Computed values

With r2SCAN+rVV10, we obtain for the reaction BH2* → BH* + H* (decomposition of an adsorbed fragment; the group's H moves to a surface Ge atom that is bonded to its site, and its B atom bonds to a surface Ge atom that is bonded to its site) at neighbouring atoms of two dimers in one row (Ge-BH2 and Ge-H) on otherwise clean Ge(001)-2×1 (2.56 nm² cell) (remark: other bonds change too; the surface rearranged as it relaxed) a R(H-Ge) in the transition-state geometry, new bond of 1.60 Å, a R(B-Ge) in the transition-state geometry, new bond of 2.12 Å, a TS bond length of the B–H bond that is cleaved of 2.01 Å and a lower limit of the transition-state imaginary frequency of 571 1/cm.
With r2SCAN+rVV10, we obtain for the reaction SiH2* → SiH* + H* (decomposition of an adsorbed fragment; the group's H moves to a surface Ge atom that is two bonds from its site) bridging the two atoms of one dimer (Ge and Ge) on otherwise clean silicon (001)-(2×1) surface whose top atomic layer is germanium (in-plane supercell area 2.36 nm²) a R(H-Ge) in the transition-state geometry, new bond of 1.69 Å, a TS bond length of the Si–H bond that is cleaved of 2.10 Å and a lower limit of the transition-state imaginary frequency of 739 1/cm.